| Crystal | Space group | System | Functional | Remark | Result | experimental value |
|---|---|---|---|---|---|---|
| Ba₂YF₇ | P1̄ | - | DFT-r2SCAN | - | V/N 16.7 Å3/atom | - |
| W₃Se₂Br₁₂ | C2/m | - | r2SCAN+rVV10 | - | magnetization M 0.00 μ_B/atom | - |
| Ti₃Zn(211) slab | Pm3̄m | - | DFT-r2SCAN | - | E_surf 2.20 J m⁻² | - |
| Na₂H(OH) | P2/m | - | DFT-PBE | - | magnetization M 0.00 μ_B/atom | - |
| Cs4CrSiP4 | I222 | - | r2SCAN+rVV10 | the magnetic order is undecided | maximum local magnetic moment 2.30 μ_B; magnetisation μ0M 0.07 T; unsigned degree of spin polarisation at EF 100 %; energetic preference for ferromagnetism over the lowest-lying alternative ordering 0.0 meV per magnetic atom | - |
| MnF₂ | P2₁/c | - | r2SCAN+U | - | max. AM spin splitting 0.15 eV; average altermagnetic spin splitting 0.025 eV; E(lowest non-altermagnetic order) − E(lowest altermagnetic order) 0.5 meV per magnetic atom | - |
| BaSrZnWO₆ | F4̄3m | - | DFT-r2SCAN | - | magnetization M 0.00 μ_B/atom | - |
| PbAc₂MgO₆ | P2₁/c | - | DFT-r2SCAN | - | magnetization M 0.00 μ_B/atom | - |
| LiCaAs | P6̄2m | - | DFT-r2SCAN | - | shear modulus μ 39.8 GPa; Young modulus 94 GPa | - |
| SrAl4Te7 | Pmn21 | - | r2SCAN+rVV10 | - | magnetization M 0.00 μ_B/atom | - |
| Ti2O3F | Imm2 | - | DFT-r2SCAN | - | mass density 3.75 g/cm^3; E_coh 6.41 eV/atom; total density of states (TDOS) at EF 0.43 per eV per atom | Ti2O3F (rutile, P42/mnm): density = 4.26 g/cm³ (X-ray density, X-ray cell) |
| RbCuMn₃S₄ | Cmme | - | DFT-r2SCAN | - | mass density 3.30 g/cm^3; energy relative to the most stable decomposition products 44 meV per atom; E_coh 3.94 eV/atom | - |
| NdBeSi | P6₃/mmc | - | DFT-PBE | - | V/N 19.2 Å3/atom | - |
| Ra₂NiPoO₆ | Fm3̄m | - | r2SCAN+U | - | V/N 14.8 Å3/atom | - |
| NaFeOF2 | Pna21 | - | r2SCAN+U | - | V/N 11.4 Å3/atom | - |
| MnO₂ | Pnnm | element: Li | r2SCAN+U | - | V_avg for Li intercalation 3.43 V; interstitial lithium storage capacity 100 mAh/g | - |